r²SCAN run on La6Sn2NO in Fm-3m, F_{O} defect, 1 in every 4 substituted (remark: doubtful) finished: substitutional energy = 0.79 eV
r2SCAN+SOC run on TiNb6Ga in Amm2, Si_{Ga} defect, 1 in every 4 substituted (remark: doubtful: it includes the strain energy of another functional's geometry) finished: substitutional energy = -0.23 eV
rVV10 run on TaSe2 in P-6m2, I substituting for Se (site 1 of 4), 1 in 24 finished: substitutional energy = 0.00 eV
r²SCAN run on ordered In0.125Al0.875N in Pm, P_{N} defect (site 2 of 8), 1 in every 16 substituted finished: substitutional energy = 3.25 eV
PBEsol run on Sr2RhPtN in P4/mmm, O_{N} defect, 1 in every 6 substituted finished: substitutional energy = -2.45 eV
HSE06 run on Ba2VN3 in Cmce, P_{N} defect (site 2 of 3), 1 in every 12 substituted finished: substitutional energy = 0.61 eV
MS-B86bl run on purple plague (AuAl2) in Fm-3m, Sb substituting for Al, 1 in 16 finished: substitutional energy = 1.10 eV
r²SCAN run on stannite CZGSe, P_{Se} defect, 1 in every 16 substituted finished: substitutional energy = 0.72 eV
r2SCAN+D3(BJ)+SOC run on In7As6Sb in P1, S_{As} defect (site 5 of 6), 1 in every 12 substituted (remark: doubtful: it includes the strain energy of another functional's geometry) finished: substitutional energy = -0.06 eV
PET-MAD-S 1.6 (machine-learned potential) run on TaNb2VN4 in Pmm2, Ti substituting for Ta, 1 in 4 finished: substitutional energy = -1.04 eV
HSE06 run on Sc6SnSe5 in C2/m, In_{Sc} defect (site 1 of 2), 1 in every 24 substituted (remark: doubtful: it includes the strain energy of another functional's geometry) finished: substitutional energy = 2.54 eV
PBEsol run on Pd5AuIn4 in P4/mmm, Li substituting for Au, 1 in 4 finished: substitutional energy = -0.73 eV
N12 run on MoPt2-type WPt2, Bi_{W} defect, 1 in every 9 substituted finished: substitutional energy = 1.95 eV
LDA run on Si7C4Ge3 in P1, N substituting for C (site 1 of 4), 1 in 8 (remark: doubtful: it includes the strain energy of another functional's geometry) finished: substitutional energy = -1.28 eV
r²SCAN run on Ca5Ir3O12 in P-62m, C_{O} defect (4-fold site), 1 in every 24 substituted finished: substitutional energy = 4.12 eV
PBEsol run on Cd3Tl2Sb3 in P-1, Pb_{Sb} defect (next to 3 Cd and 1 Sb), 1 in every 12 substituted finished: substitutional energy = 0.64 eV
HSE06 run on SrBi2O6 in P-31m, Cu_{Bi} defect, 1 in every 6 substituted (remark: doubtful) finished: substitutional energy = 4.93 eV
LDA run on YZnSn in P63/mmc, As_{Sn} defect, 1 in every 12 substituted (remark: doubtful: it includes the strain energy of another functional's geometry) finished: substitutional energy = -0.33 eV
r²SCAN run on ordered W0.875Mo0.125 in R-3m, Ta_{Mo} defect, 1 in every 4 substituted (remark: doubtful) finished: substitutional energy = -0.58 eV
PBEsol run on wurtzite beryllia in P63mc, Si_{Be} defect, 1 in every 24 substituted finished: substitutional energy = 6.84 eV
r2SCAN+rVV10 run on TaNb2Rh3 in P4/mmm, V substituting for Ta, 1 in 4 finished: substitutional energy = 0.22 eV
r²SCAN run on gallium(III) nitride (GaN), Te_{Ga} defect, 1 in every 18 substituted finished: substitutional energy = 7.19 eV
HSE06 run on AsP3, Se_{As} defect in a sheet, 1 in every 12 substituted finished: substitutional energy = 0.91 eV
AM05 run on InCoSb in F-43m, Ir_{Co} defect, 1 in every 8 substituted (remark: doubtful: it includes the strain energy of another functional's geometry) finished: substitutional energy = -0.27 eV
r²SCAN run on InAl2BP4 in R3m, Si_{Al} defect (site 1 of 2), 1 in every 8 substituted finished: substitutional energy = 1.74 eV
LAK run on C40 chromium disilicide, Ir_{Si} defect, 1 in every 18 substituted (remark: doubtful: it includes the strain energy of another functional's geometry) finished: substitutional energy = 1.74 eV
HSE06 run on Ca5GaGe2 in I4/mcm, In_{Ga} defect, 1 in every 4 substituted finished: substitutional energy = -0.28 eV
r2SCAN+rVV10 run on Ir8In in I4/mmm, Co_{Ir} defect (next to 2 In and 10 Ir), 1 in every 24 substituted (remark: doubtful: it includes the strain energy of another functional's geometry) finished: substitutional energy = -0.11 eV
optB88-vdW run on ordered In0.5Al0.5Bi in I-42d, Zn_{In} defect, 1 in every 8 substituted (remark: doubtful: it includes the strain energy of another functional's geometry) finished: substitutional energy = 0.24 eV
HSE06 run on Zr2InN in P63/mmc, S substituting for N, 1 in 8 (remark: doubtful: it includes the strain energy of another functional's geometry) finished: substitutional energy = 1.30 eV
r2SCAN+SOC run on SrAu3Si2 in P-1, Ga_{Si} defect (6-fold site), 1 in every 8 substituted (remark: doubtful: it includes the strain energy of another functional's geometry) finished: substitutional energy = -0.37 eV
r2SCAN+SOC run on YScCu2O2Se2 in P4mm, Ca_{Y} defect, 1 in every 4 substituted finished: substitutional energy = 1.51 eV